First-principles data

Experiment gives undoped SnS2 (2H, P-3m1) a band gap of 2.2 eV (indirect). Calculations on a chlorine atom occupying a sulfur lattice site (Cl_S) in tetragonal tin disulfide (I41/amd, no. 141) (sublattice concentration 1/16) with GGA-PBEsol yield a computed widest gap near the Fermi level of 0.991 eV and a computed gap between filled and empty levels of 0.000 eV.
Calculations on monoclinic In2F3 (C2/m, no. 12) with AM05 yield a computed smallest direct gap of 1.637 eV.
Calculations on tetragonal Ti4WIn3 (P4/mmm, no. 123) with v2-sregTM yield a density of states within about 0.4 eV of the Fermi level of 0.756 states/eV per atom.
Calculations on CrCu8 (I4/mmm) with MACE-MPA-0 (machine-learned potential) yield a formation energy of 0.11 eV/atom.
With BEEF-vdW, we obtain for a hafnium atom occupying a zirconium lattice site (Hf_Zr) in orthorhombic ZrCoSi (Pnma, no. 62) (sublattice concentration 1/8) a density of states within about 0.4 eV of the Fermi level of 0.716 states/eV per atom.
With PBEsol+DMFT, we obtain for the (11-20) surface of MnPtAl (P63/mmc) (6.4 Å film) a largest lasting moment of a d shell in the paramagnet of 3.711 μB and a largest instantaneous moment of a d shell of 3.825 μB.
With LDA, we obtain for a freestanding sheet of trigonal PtSSe (P-3m1, no. 164) (N = 2 layers) a computed band gap of 0.88 eV.
With HISS, we obtain for a freestanding sheet of monoclinic ordered In0.375Ga0.625Se0.5S0.5 (Pm, no. 6) (N = 2 layers) a mean electron effective mass of 0.26 m_e.
With GGA-PBEsol, we obtain for hexagonal BeLa3CrS7 (P63, no. 173) (remark: not the ground state) a largest spin moment on one atom of 2.689 μB.
With r²SCAN, we obtain for rhombohedral Ta6Co7 (R-3m, no. 166) a computed band gap of 0.00 eV.
Calculations on a (110)-oriented surface of tetragonal Fe4Rh5Zn (P4/mmm, no. 123) (6.3 Å thick film) with HSEsol (remark: doubtful: it includes the strain energy of another functional's geometry) yield a surface energy of 2.40 J/m2.
Calculations on a (010)-oriented surface of monoclinic Ba4SiCl4 (C2/m, no. 12) (9.3 Å thick film) with r²SCAN yield a surface energy of 0.42 J/m2.
With r²SCAN, we obtain for a gold atom occupying a zinc lattice site (Au_Zn) (site 3 of 5) in tetragonal Ba2AgZn7 (P-4m2, no. 115) (sublattice concentration 1/28) a mean distance from the doped site to its 4 nearest neighbours of 2.655 Å and a change in volume per atom of 0.044 %.
Calculations on a platinum atom occupying a zinc lattice site (Pt_Zn) in chalcopyrite zinc silicon phosphide (I-42d, no. 122) (sublattice concentration 1/8) with r²SCAN yield a lattice constant a of 5.358 Å, a lattice constant c of 10.49 Å, a mean distance from the doped site to its 4 nearest neighbours of 2.329 Å and a change in volume per atom of -0.255 %.
With r²SCAN+rVV10, we obtain for a nickel atom occupying a silver lattice site (Ni_Ag) in L12 Ag3In (sublattice concentration 1/24) a substitution energy of 0.45 eV.
With r²SCAN+D3(BJ), we obtain for a chromium atom occupying a molybdenum lattice site (Cr_Mo) (next to 6 S) in monoclinic NbMo3S7Se (Pm, no. 6) (sublattice concentration 1/6) a substitution energy of 0.89 eV.
Calculations on a sheet of SnFBr (P21/m) (2 layers) with HSE06 yield an electron affinity of 1.78 eV.
In the lab, undoped SrSnO3 (perovskite, Pnma) shows an optical gap of 4.06 eV. With HSE06, we obtain for a potassium atom occupying a strontium lattice site (K_Sr) in orthorhombic strontium stannate (Pnma, no. 62) (sublattice concentration 1/8) a computed widest gap near the Fermi level of 3.443 eV and a computed gap between filled and empty levels of 0.000 eV.
Calculations on the (10-10) surface of MgNi4Ga3 (R-3m) (4.7 Å film) with r²SCAN (remark: doubtful: the cells may differ in a second way, such as a distortion that only some of them made, so their differences needn't come from the stated change) yield a distance between the film's outermost nuclei of 4.197 Å.
Calculations on a neutral In-on-Ga antisite (site 3 of 3) in In3Ga3Al2N8 (Pm) (32-atom cell, from the pure elements) with r²SCAN yield a formation energy of 1.16 eV.
Calculations on a neutral copper-on-sulfur antisite defect (Cu_S) in hexagonal KCuS (P63/mmc, no. 194) (24-atom supercell) with HSE06 (remark: doubtful) yield a net spin moment of the cell of 0.500 μB and a largest spin moment on one atom of 0.044 μB.
With r²SCAN, we obtain for Y3Sc3RhPb2 (P-62m) a computed band gap of 0.00 eV.
Calculations on a neutral oxygen interstitial (O_i) in rhombohedral YCd2BiO6 (R3, no. 146) (30-atom supercell, elemental reference states) with LDA (remark: doubtful: it includes the strain energy of another functional's geometry) yield a formation energy of 0.80 eV.
Calculations on a tantalum atom occupying a copper lattice site (Ta_Cu) in chalcopyrite copper gallium diselenide (sublattice concentration 1/8) with r²SCAN yield a net spin moment of the cell of 0.074 μB and a largest spin moment on one atom of 0.067 μB.